Calculated properties

* amorphous InGaZnO4, O atom (bonded to 3 In; 2.67 Å from the defect) at an O vacancy holding one H (charge -1; as H on metal; the missing O was bonded to 3 In and 1 Ga; nearest metals In at 2.1 Å, In at 2.3 Å, Ga at 2.4 Å, In at 2.6 Å and Ga at 3.7 Å): HSE06 on r2SCAN geometries (remark: such values missed their lab check; a learned potential made the glass; metals trap two of the electrons, and in HSE06 such forms are almost never as stable as charge +1) NQCC C_Q for ¹⁷O 6.35 MHz